DFT results

ordered PbMo₀.₅W₀.₅O₄ (I4̄) by AM05 -> average electron effective mass 1.03 m0
ordered Sr₀.₅Ca₀.₅Y₂O₄ (Amm2) by r²SCAN -> average electron effective mass 0.75 m0
PbCu₂GeO₄ (I222) by r²SCAN -> average electron effective mass 1.10 m0
SrPb₄Se₄S (Immm), (100)-plane biaxial strain: -3% by PBEsol -> average electron effective mass 0.21 m0
C₆Al₂Cl₁₀N₂S₄ (P1̄), uniaxially strained by +2% along [001] by r2SCAN+D3(BJ) (remark: doubtful) -> average electron effective mass 2.31 m0
ZnO (P3m1), +3.6% biaxial strain in the (0001) plane by LDA -> average electron effective mass 0.12 m0 [measured: unstrained ZnO (wurtzite, P63mc): electron mass 0.24 m_e]
YbFCl (P4/nmm), P = 6 GPa by r²SCAN (remark: doubtful: two programs disagree under PBEsol) -> average electron effective mass 0.46 m0
ordered MgS₀.₁₂₅Se₀.₈₇₅ (P3m1) by LDA -> average electron effective mass 0.19 m0
CaS₂ (calcium disulfide) (Pna2₁) by HSE06 -> average electron effective mass 0.74 m0
RbInP (C2/m) by HLE17 -> average electron effective mass 0.29 m0
C₃H₃N₇O₃ (P1̄), (100)-plane biaxial strain: -1.6% by HSE06+D3 -> average electron effective mass 7.74 m0
W₂CrSe₄Te₂ (P3m1) by rev-vdW-DF2 (remark: doubtful) -> average electron effective mass 1.78 m0
C3H6N8 (P-1), +2% biaxial strain in the (001) plane, other dimensions held by r2SCAN+D4 (remark: doubtful) -> average electron effective mass 4.17 m0
C₈H₁₂O₄ (P1̄) by r2SCAN+D3(BJ) (remark: doubtful) -> average electron effective mass 4.47 m0
ordered Mg₀.₂Hg₀.₂Zn₀.₆Se (Imm2) by r²SCAN -> average electron effective mass 0.12 m0
BAlN₂ (Pca2₁), (001)-plane biaxial strain: -3% by LDA -> average electron effective mass 0.52 m0
Cl₃F (Cmc2₁) by v2-sregTM (remark: doubtful) -> average electron effective mass 1.75 m0
CsScCdCl₆ (P312) by r²SCAN (remark: doubtful) -> average electron effective mass 2.06 m0
CBr₃F₃Ge (C2/m), same cell size and shape as CCl₃F₃Ge by r2SCAN+D3(BJ)-ATM -> average electron effective mass 1.43 m0
C₇H₁₁NO₄ (P2₁), P = 1 GPa by rVV10 (remark: doubtful) -> average electron effective mass 3.88 m0
CH4N2Se (P-421m) by r²SCAN (remark: doubtful) -> average electron effective mass 1.84 m0
GeBiSe3 (R-3) by PBEsol+D3 -> average electron effective mass 0.12 m0
TlInCl₆ (C2) by PBEsol+D3(BJ) -> average electron effective mass 0.97 m0
HfGeO₄ (hafnium germanate) (P2₁/c) by r²SCAN -> average electron effective mass 0.45 m0